Calculated properties

LaAuO2 (Pnnm) was studied in HSE06, where its cell volume per atom equals 17.1 Å^3/atom.
Zr2RuPt3Si4 (P-4m2) (under 15 GPa) was studied in PBEsol+DMFT, where its maximum long-time d-shell magnetic moment in the paramagnetic phase equals 0.000 μB, its max. d-shell μ_inst equals 1.396 μB and its quasiparticle mass enhancement factor m*/mb equals 1.011.